DFT results

Formula & System & Method & Bond length from Rh to Cl [Å] & Shortest bond length from Rh to water [Å] & Longest bond length from Rh to water [Å] \\
\hline
aqueous [RhCl(H2O)5]²⁺ & octahedral, singlet & B3LYP-D4/C-PCM with no outer waters & 2.313 & 2.047 & 2.100 \\